Simulation summary

Calculations on 3C-SiC (F-43m) with Sb on 1.56% of the Si sites (7.6×10²⁰ cm⁻³) (periodic array of neutral dopants, at the undoped r2SCAN lattice, no spin-orbit coupling) with TASK on r2SCAN geometries (remark: the same calculation in HSE06 missed its lab check) yield a theoretical change in the band gap (undoped host with as many electrons in jellium) of -0.023 eV, an optical effective mass (undoped host with as many electrons in jellium) of 0.321 m_e and a unscreened plasma energy (undoped host with as many electrons in jellium) of 1.80 eV.
With DFT (r2SCAN), we obtain for the Σ3 (22-1)//(001) asymmetric [1-10] tilt boundary of a rock-salt HfN bicrystal (remark: a lower structure may exist) a radius of the largest interstitial hole, to the nearest nucleus of 2.16 Å.
With DFT (r2SCAN), we obtain for copper interstitial at the Ga-core 90-degree Shockley partial in gallium arsenide (F-43m) (Burgers vector 1/6⟨112⟩, line along ⟨110⟩, glide plane (111), core structure: glide set, with the double-period reconstruction, one defect per 16.0 Å of line) (remark: this method missed its lab check in Si; includes the potential of a charged line, which depends on the cell) a binding energy to the dislocation (positive if they attract, Fermi level 0.21 eV above the valence band) of 0.98 eV and a binding energy to the dislocation (positive if they attract, Fermi level 0.82 eV above the valence band) of 0.98 eV.
Calculations on an In atom (with a share of the trapped electrons; neighbours O at 2.07, 2.13, 2.27 and 2.34 Å; nearest metal In at 2.97 Å; 1.72 Å from the defect) at an O vacancy (charge 0; the missing O was bonded to 4 In; nearest metals In at 1.7 Å, In at 2.1 Å, In at 2.2 Å, In at 2.4 Å and Ga at 3.4 Å) in non-crystalline In–Ga–Zn oxide with [In]:[Ga]:[Zn] = 3:1:2 with r2SCAN ΔSCF (remark: not checked against measurements; a learned potential made the glass; includes a lasting rearrangement of the glass) yield a core-level In 3d binding-energy shift (relative to its element's mean in the defect-free film) of -0.66 eV.
Calculations on an O atom (neighbours Ga at 1.87 Å (which has 5 O), Ga at 1.89 Å (5 O), Ga at 1.93 Å (3 O); 2.9 Å from the defect) at an O vacancy (charge +1; the missing O was bonded to 3 Ga; nearest metals Ga at 1.6 Å, Ga at 2.8 Å, Ga at 2.9 Å, Ga at 3.2 Å and Ga at 3.3 Å) in amorphous-phase Ga2O3 with LAK on r2SCAN geometries (remark: a learned potential made the glass; this form is never the stable one in HSE06) yield a net s spin on the atom (in its PAW sphere) of 0.004 electrons and a net p spin on the atom (in its PAW sphere) of 0.052 electrons.
Calculations on the transition state for diffusion of O into the Si-terminated C54-TiSi2(111) surface (axes a < b < c, 1.5 O atoms/nm², between its most stable site up to 2.15 Å deep and that 2.15 to 4.3 Å deep) with rev-vdW-DF2 (remark: the clean surface is partly reconstructed) yield a height of O above the clean surface's top atoms of -2.86 Å, a distance from O to the nearest Si of 1.81 Å, a distance from O to the nearest Ti of 1.96 Å and a Bader charge of O of -1.56 e.
With DFT (PBEsol), we obtain for Ta lattice-matched in-plane to an Pd(100) substrate (remark: the same calculation in r2SCAN+rVV10 missed its lab check on wetting) an energy per atom to add monolayer 1 from the unstrained bulk metal (negative if it wets) of 0.18 eV, an energy per atom to add monolayer 2 from the unstrained bulk metal of -0.35 eV, an energy per atom to add monolayer 3 from the unstrained bulk metal of 0.32 eV, a change in surface energy from the first monolayer, against the bulk metal of 0.37 J/m², a binding energy per atom of the first monolayer against free atoms (positive if bound) of 8.76 eV and an energy per atom to bury the first monolayer under the substrate's top layer of -1.45 eV.
Calculations on Si dopant on the Al sublattice at the (10-10)-plane 180° domain wall in wurtzite AlN (the zigzag inversion boundary IDB*, charge +1, one defect per 93 Å² of wall, wall moving held flat) with r2SCAN+rVV10 (remark: not checked against measurements) yield a barrier for the same area of wall without the defect of 3.109 eV.
Calculations on gaseous Mg(iPr)Cl with PBE0-D3(BJ) yield a Mg-C distance (centre to ligand) of 2.099 Å, a Mg-Cl distance (centre to ligand) of 2.196 Å, an intrinsic atomic orbital charge on the central Mg of 1.44 e and a Bader charge on the central Mg of 1.58 e.
Calculations on gaseous SrS (name: strontium monosulfide) with ωB97M-V//ωB97X-D3(BJ) yield a change in the cation's energy on relaxing from the neutral's geometry of -0.24 eV and a change in the anion's energy on relaxing from the neutral's geometry of -0.10 eV.
With ωB97M-V//ωB97X-D3(BJ), we obtain for gas-phase cleavage of the parent ion CH2Br⁺ into the fragment ion CHBr⁺ and atomic H (remark: not checked against measurements) a dissociation energy at 0 K of 4.77 eV.
With DFT (r2SCAN), we obtain for a knocked-on aluminum atom in alumina (corundum structure, bonded to 6 O, 190-atom cell at 0 K, kicked about 3° off [0001], 46° from pointing at a bonded neighbour, on a line that passes 0.1 Å from the Al atom 2.6 Å ahead, one trajectory after a recoil of 27.1 eV) (remark: not checked against measurements) a potential energy over the perfect crystal's (at the trajectory's highest frame) of 17.12 eV.
Calculations on an ordered monolayer of the thiol C18H38S (R-SH → RS* + ½ H2, R = octadecyl) on bare Ag(111) substrate (3.97 molecules per nm², 2 per cell) with optB88-vdW on rev-vdW-DF2 geometries (remark: not checked against measurements; without the metal adatoms that real thiolates bind) yield a reaction energy per molecule (from the uncoated surface and the gas, negative if favourable) of -2.78 eV.
Calculations on an N atom (bonded to 2 C and Zr, and to Hf of the surface; one of 2 alike) of intact adsorbed Zr(NMe2)4 on hydroxylated (-111) surface of monoclinic HfO2 with 2.3 terminal and 2.3 bridging OH groups per nm² (coverage 0.76 per nm²) with r2SCAN on r2SCAN+rVV10 geometries (remark: at best metastable, as a reacted form is lower) yield a Bader charge of N (ground state) of -1.27 e, a Bader charge of N (with the core hole, counting its charge) of -1.20 e, an adsorbate's gain of Bader electrons with the core hole (which overstates the charge transfer) of 0.21 and a range of the initial-state N 1s shifts over the like atoms (highest less lowest) of 0.06 eV.
Calculations on interstitial O in amorphous In-Ga-Zn oxide (In:Ga:Zn = 2:3:1) (at a site where it rests at charge 0 as a peroxide ion, with O bonded to Ga at 1.89 Å, In at 2.37 Å, and O bonded to Ga at 1.94 Å, In at 2.20 Å, Fermi level at the conduction band minimum, against ½O2) with DD-PBE0 (remark: a learned potential made the glass; not checked against measurements, and a related check on crystals missed; a single hole may be bound too weakly; one site in one model) yield a formation energy (charge -1) of 0.14 eV.
Calculations on an isolated pair of neutral S and Bi atoms (lowest electronic state found, head-on collision, by centre-of-mass energy) with scalar-relativistic r2SCAN (remark: not checked against measurements; lacks spin-orbit coupling, which matters here) yield a distance of closest approach (at 1 eV) of 1.842 Å, a distance of closest approach (at 3 eV) of 1.773 Å, a distance of closest approach (at 10 eV) of 1.624 Å, a distance of closest approach (at 30 eV) of 1.413 Å and a distance of closest approach (at 100 eV) of 1.123 Å.
Calculations on a Zr atom (bonded to 8 O at 2.04 to 2.53 Å; 2.1 Å into the amorphous ZrO2 from the interface) in a stack of amorphous ZrO2 on amorphous SiO2 with hybrid DFT (HSE06) (remark: one small model of the interface) yield an intrinsic-atomic-orbital (IAO) charge of Zr (ground state) of 1.62 e.
Calculations on the gas-phase reaction Ta((CH3)3CN)(N(CH3)2)3 → Ta(N(CH3)2)3 + (CH3)3CN with a collision-limit estimate on r2SCAN-D4//PBE0-D3(BJ) with Lindemann falloff (remark: not checked against measurements; a species has a lower, rearranged form; the products need a change of spin) yield a log10 of an upper bound on the rate constant in s⁻¹ (300 °C, in 100 Pa of N2) of -32.7.
Calculations on a neutral Zr atom interacting with a neutral Re atom in vacuum (lowest electronic state found, spin-unrestricted) with scalar-relativistic r2SCAN yield an expectation value of S² (0.35 Å apart) of 0.78, an expectation value of S² (0.4 Å apart) of 3.76, an expectation value of S² (0.45 Å apart) of 0.76, an expectation value of S² (0.5 Å apart) of 0.75, an expectation value of S² (0.6 Å apart) of 0.75 and an expectation value of S² (0.7 Å apart) of 0.75.
With rev-vdW-DF2, we obtain for BBr3 adsorbed on Mo(110) (remark: this method missed its lab check on binding energies; some starts fell apart, so it may be short-lived) a harmonic free energy of adsorption at 10 Pa (200 °C) of 0.42 eV, a harmonic free energy of adsorption at 10 Pa (300 °C) of 0.67 eV and a harmonic free energy of adsorption at 10 Pa (400 °C) of 0.92 eV.
With HSE06 on r2SCAN+rVV10 geometries, we obtain for the polar Pca2₁ phase of HfO2 with 6.25 cat.% La and 3.12 cat.% W (stress-free, one quasi-random Hf29La2WO64 cell) (remark: not checked against measurements) a theoretical band gap (counting any defect levels) of 3.96 eV.
With HSE06 on r2SCAN geometries, we obtain for an O atom (neighbours In at 2.10 Å (which has 5 O), In at 2.11 Å (6 O), In at 2.13 Å (5 O); 2.68 Å from the defect) at interstitial H (charge -1; as H on metal; nearest metals In at 1.8 Å, In at 2.0 Å, In at 2.5 Å, In at 3.3 Å and In at 3.7 Å) in amorphous-phase In2O3 (remark: such values missed their lab check; a learned potential made the glass; usually not the lowest form at this charge) a quadrupole coupling C_Q of ¹⁷O of 4.84 MHz and a field-gradient asymmetry η of 0.41.
With ωB97X-D3(BJ), we obtain for the reactant complex of the gas-phase reaction HCl + Si(NH2)4 → NH3 + SiCl(NH2)3 (singlet; second reactant: a molecular model of an amino group; surface modeled: silicon nitride) an entropy at 298 K and 1 bar relative to the separated reactants of -122.8 J/(mol K) and a total Hirshfeld charge on the first reactant's atoms of -0.17 e.
Calculations on the reaction HCOOH* → HCO* + OH* on Ru(0001) precovered with 1.3 PhEt per nm² (1.59 nm² cell, PhEt: ethylbenzene) with RPBE//rev-vdW-DF2 (remark: the clean surface's cell may differ in width) yield an energy of the transition state less that on the clean surface, both relative to the gas of 0.09 eV.
With DFT (LDA), we obtain for wurtzite-structure GaN with an overall cation-site Sc fraction of 16.7% and the dopants placed only in every other basal plane (stress-free, Ga40Sc8N48 cell) (remark: not checked against measurements) an electromechanical coupling kt² of 3.5 %.
Calculations on a Ga atom (neighbours O at 1.84, 1.86, 1.90 and 1.92 Å; nearest metal In at 3.04 Å; 5.0 Å from the defect) at an O vacancy (charge +1; the missing O was bonded to 1 In, 1 Ga and 1 Zn; nearest metals In at 2.3 Å, Zn at 2.3 Å, Ga at 2.6 Å, Zn at 3.2 Å and Zn at 3.4 Å) in low-density a-InGaZnO4 (ρ = 5.53 g/cm³) with HSE06 on r2SCAN geometries (remark: a learned potential made the glass; it may ionize in a larger cell) yield a net s spin on the atom (in its PAW sphere) of 0.004 electrons, a net p spin on the atom (in its PAW sphere) of 0.002 electrons and a net d spin on the atom (in its PAW sphere) of 0.000 electrons.
Calculations on layered hexagonal (held flat) GaN with Be on 4.17% of the cation sites and O on 4.17% of the anion sites (stress-free, one quasi-random Ga46Be2N46O2 cell) with DFT (LDA) (remark: the same calculation in HSE06 missed its lab check) yield a theoretical band gap (counting any defect levels) of 1.68 eV.
Calculations on a shorted capacitor of wurtzite GaN (0001) between Ru(0001) electrodes (8 cation planes thick, hcp Ru strained to fit the film, abrupt single-domain model) with PBEsol in Quantum ESPRESSO on r2SCAN+rVV10 geometries (remark: the same calculation in HSE06 missed its lab check; in GaN, electron barriers came out too high and hole barriers too low) yield an electron barrier (interface that the polarization points away from) of 0.72 eV, an electron barrier (interface that the polarization points toward) of 1.25 eV, a hole barrier (interface that the polarization points away from) of 1.19 eV and a hole barrier (interface that the polarization points toward) of 0.66 eV.
With r2SCAN+rVV10, we obtain for the band of the Si-Cl stretch of Cl bonded to Si (mixed with the motion of the slab's own bonds; one mode per cell) at the reacting site after the step BCl3(g) → BCl2* + Cl* (at the two atoms of one dimer (bare Si and bare Si)) on otherwise H-covered Si(001)-2×1 (2.4 nm² cell) (remark: the product may have lower forms) a mean length of the stretching bonds of 2.082 Å and a Cartesian force constant between the bond's two atoms (along the bond) of 13.2 eV/Å².
Calculations on the aqueous cleavage of the Si-O bond of Si(CH2Cl)(OH)2-OSiH3 (a cluster model of a low-k film or a silane's monolayer) by water (3 further explicit waters, in pure water, associative path) with PBE0-D3(BJ)/SMD//B3LYP-D4 (remark: this method missed its lab check) yield a Gibbs energy of the reactant complex relative to the separated reactants (25 °C) of 6.8 kJ/mol, a Gibbs energy of the first intermediate relative to the separated reactants (adduct, 25 °C) of 85.7 kJ/mol, a Gibbs energy of the second intermediate relative to the separated reactants (adduct, 25 °C) of 79.0 kJ/mol and a Gibbs energy of the product complex relative to the separated reactants (25 °C) of 21.4 kJ/mol.
Calculations on the reaction intermediate for cleavage of the Ti–O bond in Ti(OH)3-OTi(OH)3 (TiO2 cluster model) by HBr in aqueous solution (3 further explicit waters, etchant at 1 mol/L, its parts already together, a path on which the metal first binds the new group; at this point: with the bond whole and a new group other than water on the metal) with ωB97M-V/SMD//B3LYP-D4 yield a Ti-O Wiberg bond order (bond to the leaving group) of 0.43, an intrinsic atomic orbital charge on the central Ti of 1.31 e, an intrinsic atomic orbital charge on the leaving O of -0.78 e and a Ti-Br Wiberg bond order (new bond) of 0.58.
Calculations on the O(N) defect in YAl3N4 (Cm) (an ordered alloy, on the 2a site with 2 Al + 2 Y neighbours at a mean 1.99 Å) with DFT (r2SCAN) yield a Bader charge of the O atom (defect charge +1) of -1.63 e.